DFT results

| formula | symmetry | case | functional | vacancy-induced change in total magnetic moment [μ_B] |
|---|---|---|---|---|
| LaWN3 | R3c | neutral N vacancy | DFT-r2SCAN | 0.00 |
| Tl₂PdCl₄ | P4/mmm | V_Cl (q = 0) defect | r2SCAN+rVV10 | 1 |